Zn2CdSb2P4 (space group P-42m) by r2SCAN meta-GGA → density of states within about 0.4 eV of the Fermi energy 0.198 states/eV per atom, G_VRH 8.06 GPa, Hill Young's modulus EH 23.12 GPa, highest Γ-point phonon frequency of the simulation cell 293.2 cm-1
SrAl4 (space group I4/mmm) by SCAN → density of states within about 0.4 eV of the Fermi energy 0.251 states/eV per atom